At the optB88-vdW on rev-vdW-DF2 geometries level, an ordered monolayer of the alcohol C12H26O (R-OH → RO* + H*, R = dodecyl, H* on a surface anion) on clean (111) facet of Cu2O (remark: this kind of calculation missed its lab check; a non-stoichiometric surface may be more stable; at one density or more, not every molecule is bonded to the surface; at one density or more, protons moved, so the layer isn't quite the equation's product; at one density or more, includes a rearrangement of the surface) shows a packing density with the lower energy per molecule (3.23 vs. 4.84) of 3.23 molecules/nm². At the rev-vdW-DF2 level, an ordered monolayer of the thiol C6HF5S (R-SH → RS* + H*, R = pentafluorophenyl, H* on a surface anion) on clean (-111) surface of monoclinic HfO2 (remark: this kind of calculation missed its lab check) shows a packing density with the lower energy per molecule (2.29 vs. 3.44) of 2.29 molecules/nm². At the r2SCAN+rVV10 on rev-vdW-DF2 geometries level, an ordered monolayer of the thiol C18H38S (R-SH → RS* + H*, R = octadecyl, H* on a surface anion) on bare rutile TiO2(110) (remark: this kind of calculation missed its lab check; sensitive to the slab's thickness; at one density or more, not every molecule is bonded to the surface; at one density or more, protons moved, so the layer isn't quite the equation's product) shows a SAM packing density with the lowest energy per adsorbate (2.61 vs 3.49 vs 5.23) of 3.49 molecules/nm². At the BEEF-vdW on rev-vdW-DF2 geometries level, an ordered monolayer of the phosphonic acid C12H27O3P (R-PO(OH)2 → RPO3H* + H*, R = dodecyl, H* on a surface anion) on clean (001) surface of monoclinic WO3 (remark: this kind of calculation missed its lab check; at one density or more, protons moved, so the layer isn't quite the equation's product) shows a packing density with the lower energy per molecule (1.84 vs. 3.69) of 1.84 molecules/nm². According to r2SCAN+rVV10 on rev-vdW-DF2 geometries, an ordered monolayer of the thiol C8H18S (R-SH → RS* + ½ H2, R = octyl) on (111) face of bare gold (remark: this kind of calculation missed its lab check; without the metal adatoms that real thiolates bind; without the herringbone reconstruction) has a SAM packing density with the lowest energy per adsorbate (3.92 vs 4.58 vs 5.49) of 4.58 molecules/nm². According to optB88-vdW on rev-vdW-DF2 geometries, an ordered monolayer of the thiol C2H6S (R-SH → RS* + ½ H2, R = ethyl) on bare Cu(100) (remark: this kind of calculation missed its lab check; without the metal adatoms that real thiolates bind) has a SAM packing density with the lowest energy per adsorbate (3.94 vs 4.51 vs 5.26) of 4.51 molecules/nm². According to BEEF-vdW on rev-vdW-DF2 geometries, an ordered monolayer of the thiol C4H10S (R-SH → RS* + H*, R = butyl, H* on a surface anion) on clean (-111) surface of monoclinic ZrO2 (remark: this kind of calculation missed its lab check; at one density or more, protons moved, so the layer isn't quite the equation's product) has a packing density with the lower energy per molecule (2.25 vs. 4.51) of 2.25 molecules/nm². At the r2SCAN+rVV10 on rev-vdW-DF2 geometries level, an ordered monolayer of the silanetriol C8H20O3Si (O-H* + R-Si(OH)3 → O-Si(OH)2R* + H2O, R = octyl) on α-cristobalite SiO2(101) surface with 4.9 single silanol groups per nm² (remark: this kind of calculation missed its lab check; the silanes aren't cross-linked) shows a packing density with the lower energy per molecule (2.45 vs. 4.9) of 2.45 molecules/nm². According to r2SCAN+rVV10 on rev-vdW-DF2 geometries, an ordered monolayer of the carboxylic acid C13H10O2 (R-COOH → RCOO* + ½ H2, R = biphenyl-4-yl) on (110) face of bare tungsten (remark: this kind of calculation missed its lab check; at one density or more, a carboxylate has bent over, and binds through its carbon too) has a SAM packing density with the lowest energy per adsorbate (3.54 vs 4.04 vs 4.72) of 4.72 molecules/nm². According to BEEF-vdW on rev-vdW-DF2 geometries, an ordered monolayer of the carboxylic acid C12H24O2 (R-COOH → RCOO* + ½ H2, R = undecyl) on (0001) face of bare cobalt (remark: this kind of calculation missed its lab check) has a SAM packing density with the lowest energy per adsorbate (3.81 vs 4.76 vs 5.44) of 4.76 molecules/nm². According to optB88-vdW on rev-vdW-DF2 geometries, an ordered monolayer of the thiol C11H24OS (R-SH → RS* + ½ H2, R = 11-hydroxyundecyl) on clean (100) facet of TiN (remark: this kind of calculation missed its lab check) has a SAM packing density with the lowest energy per adsorbate (3.2 vs 3.74 vs 4.48) of 4.48 molecules/nm². At the optB88-vdW on rev-vdW-DF2 geometries level, an ordered monolayer of the alkyne C10H18 (R-C≡CH → RCC* + ½ H2, R = octyl) on (110) face of bare molybdenum (remark: this kind of calculation missed its lab check) shows a SAM packing density with the lowest energy per adsorbate (3.58 vs 4.09 vs 4.77) of 3.58 molecules/nm². At the optB88-vdW on rev-vdW-DF2 geometries level, an ordered monolayer of the silanetriol C6H8O3Si (O-H* + R-Si(OH)3 → O-Si(OH)2R* + H2O, R = phenyl) on β-Si3N4(0001) surface with 6.0 OH/nm² and 6.0 NH/nm² (remark: this kind of calculation missed its lab check; the silanes aren't cross-linked) shows a packing density with the lower energy per molecule (2 vs. 4) of 2.00 molecules/nm².